First-principles data

Ti3ZnAl2 in Cmmm by r²SCAN -> density of states within about 0.2 eV of the Fermi level 0.860 states/eV per atom, Drude plasma energy (mean over directions) 4.200 eV, resistivity times mean free path, ρλ (mean over directions) 10.73 10⁻¹⁶ Ω m²
TiWGe in P-62m, No. 189 by revTPSS (remark: doubtful: it includes the strain energy of another functional's geometry) -> formation energy -0.4 eV/atom
Zr3V2Zn in P4/mmm, on the lattice of Zr3Ti2Zn by PET-OMAD-S (machine-learned potential) -> lowest optical phonon at the zone centre (negative if imaginary) 64.49 cm⁻¹
MgHfPtZn in F-43m by optB86b-vdW -> bulk modulus 131 GPa
GaSn3C3N in Pm by B1WC -> calculated band gap 1.5 eV
BaSrSc2Se6 in Cm, No. 8 by optB88-vdW -> formation energy -1.7 eV/atom
AgCuAl2Se4 in I-42m, No. 121 by HISS (remark: without LO-TO splitting) -> highest zone-center phonon frequency 403 cm-1
K5AuO2Te in P4/mmm by r²SCAN (remark: without LO-TO splitting) -> highest zone-center phonon frequency 596 cm-1
MgYGaSn in Pmmm, No. 47 by MACE-MPA-0 (machine-learned potential) -> formation energy -0.5 eV/atom
Fe5NiGa2 in I4/mmm, -1% biaxial strain in the (100) plane by r²SCAN -> calculated band gap 0.0 eV
KNaPb2Br6 in R3, +0.8% uniaxial strain along [1-100] by GGA-PBEsol -> lowest optical phonon at the zone centre (negative if imaginary) 36.99 cm⁻¹, mean electronic relative permittivity 4.248, long-wavelength refractive index (mean over directions) 2.061
Mg2Hf3Cu in P4/mmm by MACE-MPA-0 (machine-learned potential) -> volume 20 Å³/atom
Cu3Zn2Sb in P-3m1, No. 164 by LDA -> calculated band gap 0.0 eV
Si4GeSn3 in R3, No. 146 by r²SCAN -> lattice constant a 10.17 Å, lattice constant c 6.253 Å, density 4.816 g/cm³, mean distance to the nearest neighbour 2.492 Å
RbKCaSnO4 in P2/m, No. 10 by r²SCAN -> shortest distance from Rb to its first shell of neighbours 2.853 Å, longest distance from Rb to its first shell of neighbours 2.924 Å
HfVB2 in Amm2, No. 38 by optB88-vdW -> volume 11 Å³/atom
Cu3C in P6322, No. 182 by MACE-MPA-0 (machine-learned potential) (remark: without LO-TO splitting) -> highest zone-center phonon frequency 537 cm-1
Cd4HgS4Te in Imm2, -2% biaxial strain in the (001) plane by GGA-PBEsol (remark: without LO-TO splitting) -> highest zone-center phonon frequency 281 cm-1
BaSr3Co2Pd2N2 in Fmmm, No. 69, (010) biaxial strain, ε = -0.5% by GGA-PBEsol -> density of states within about 0.2 eV of the Fermi level 0.424 states/eV per atom, energy relative to the unstrained cell 0.667 meV/atom, mean in-plane stress, positive in tension -1.100 GPa
CuCoP in F-43m, No. 216 by PBEsol+DMFT -> largest lasting moment of a d shell in the paramagnet 0.260 μB, largest instantaneous moment of a d shell 1.416 μB, mass enhancement of the quasiparticles 1.379
TaWSe3Te in P3m1, No. 156, +3% (0001) biaxial strain, out-of-plane dimension fixed by r²SCAN+rVV10 -> density of states within about 0.2 eV of the Fermi level 0.463 states/eV per atom, energy relative to the unstrained cell 25.02 meV/atom, mean in-plane stress, positive in tension 5.643 GPa
Ta4AlGe in I422, No. 97 by r²SCAN -> volume 17 Å³/atom
ZrSnO4 in Cmmm by GGA-PBEsol -> lowest optical phonon at the zone centre (negative if imaginary) 116.8 cm⁻¹, mean lattice thermal conductivity at 300 K 26.41 W/(m K), mean lattice thermal conductivity at 300 K with a single isotope of each element 27.09 W/(m K)
B7N4P3 in I-4m2 by GGA-PBEsol (remark: doubtful) -> hole mass (harmonic mean over directions) 0.312 m_e